formula & symmetry & case & functional & result \\
\hline
Ni$_3$W & No. 139 & (100) surface plane, film thickness 3.5 Å & r²SCAN & mean distance to the nearest neighbour 2.408 Å; distance between the film's outermost nuclei 1.969 Å; shortest distance between two atoms 2.384 Å \\
Zn$_2$CdSSe$_2$ & No. 119 & (100) surface plane, film thickness 10.0 Å & HSE06 & mean distance to the nearest neighbour 2.417 Å; distance between the film's outermost nuclei 8.617 Å; shortest distance between two atoms 2.299 Å \\
Au$_5$PdCa$_6$ & No. 65 & (010) surface plane, film thickness 7.5 Å & r²SCAN & mean distance to the nearest neighbour 3.019 Å; distance between the film's outermost nuclei 5.012 Å; shortest distance between two atoms 2.951 Å \\
Fe7Pt6 & R-3m & (10-11) surface, 12.2 Å film & PBEsol & mean distance to the nearest neighbour 2.482 Å; distance between the film's outermost nuclei 11.60 Å; shortest distance between two atoms 2.319 Å \\
Ni$_7$Pt$_2$Co$_2$ & No. 12 & (110) surface plane, film thickness 9.7 Å & r²SCAN & mean distance to the nearest neighbour 2.423 Å; distance between the film's outermost nuclei 9.251 Å; shortest distance between two atoms 2.338 Å \\
Sc2SiS & R-3m & (11-20) surface, 9.2 Å film & r²SCAN & mean distance to the nearest neighbour 2.614 Å; distance between the film's outermost nuclei 7.938 Å; shortest distance between two atoms 2.556 Å \\
AgW$_6$ & No. 12 & (001) surface plane, film thickness 10.5 Å & r²SCAN & mean distance to the nearest neighbour 2.602 Å; distance between the film's outermost nuclei 9.584 Å; shortest distance between two atoms 2.415 Å \\
CsSrSbBr6 & P312 & (11-20) surface, 11.4 Å film & r²SCAN & mean distance to the nearest neighbour 2.873 Å; distance between the film's outermost nuclei 10.44 Å; shortest distance between two atoms 2.599 Å \\
AlOs & - & (110) slab, t ≈ 11 Å, outermost Os atoms replaced with Ir & PBEsol & mean distance to the nearest neighbour 2.560 Å; height between the outermost atoms 8.535 Å; distance from a replaced site to the nearest atom of the rest of the film 2.532 Å \\
Pd$_3$Rh$_2$ & No. 166 & (0001) surface plane, film thickness 11.1 Å & r²SCAN & mean distance to the nearest neighbour 2.702 Å; distance between the film's outermost nuclei 8.901 Å; shortest distance between two atoms 2.694 Å \\
RhNb & No. 123 & (101) surface plane, film thickness 9.1 Å & r²SCAN & mean distance to the nearest neighbour 2.682 Å; distance between the film's outermost nuclei 6.720 Å; shortest distance between two atoms 2.673 Å \\
CuAgSr & No. 119 & (100) surface plane, film thickness 4.3 Å & r²SCAN & mean distance to the nearest neighbour 2.691 Å; distance between the film's outermost nuclei 2.856 Å; shortest distance between two atoms 2.357 Å \\